Calculated properties

According to r²SCAN, InGaAs2 [P3m1, no. 156] has an atomic volume of 25.6 Å³ per atom.
According to LDA, Sn3Ge6Se2S4Te3 [Cm, no. 8] (remark: doubtful: it includes the strain energy of another functional's geometry) has a mixing energy relative to SnGe2Se2Te and SnGe2S2Te in the P3m1 structure of 3.908 meV atom⁻¹.